| Crystal | Case | Method | Remark | Result |
|---|---|---|---|---|
| interstitial O in amorphous In-Zn-O with an In/Zn atomic ratio of 1/3 | site where the 0 charge state forms a peroxide anion, one O coordinated to three Zn at 1.98, 2.04 and 2.42 Å, the other to two Zn at 1.98 and 2.04 Å | r2SCAN | a learned potential made the glass; not checked against measurements, and a related check on crystals missed; the RPA puts such levels lower in energy; one site in one model; includes a lasting rearrangement of the glass | (0/2−) transition level below the conduction band 0.44 eV |
| interstitial O in amorphous In-Ga-Zn oxide (In:Ga:Zn = 3:2:1) | at a site where it rests at charge 0 as a peroxide ion, with O bonded to Ga at 1.89 Å, Ga at 2.06 Å, and O bonded to Ga at 2.08 Å, In at 2.15 Å, In at 2.34 Å | HISS | a learned potential made the glass; not checked against measurements, and a related check on crystals missed; a single hole may be bound too weakly; one site in one model | (−/2−) double acceptor level below the conduction band 1.87 eV; (−/2−) double acceptor level above the valence band 1.63 eV |
| O-vacancy defect in an a-In-Ga-O film composition of In:Ga = 1:2 (atomic) | 180-atom supercell, sample 3 | HISS | a learned potential made the glass; not checked against measurements | E_CBM − ε(+2/0), each charge state in its own ground-state site 0.09 eV |
| O interstitial in amorphous In-Ga-Zn-O (In:Ga:Zn = 3:1:1) | site where the 0 charge state forms a peroxide anion, one O coordinated to three In at 2.26, 2.29 and 2.31 Å, the other to two In at 2.27 and 2.28 Å | HSE06 | a learned potential made the glass; not checked against measurements, and a related check on crystals missed; a single hole may be bound too weakly; one site in one model; includes a lasting rearrangement of the glass | (−/2−) double acceptor level below the conduction band 0.47 eV; (−/2−) double acceptor level above the valence band 1.53 eV |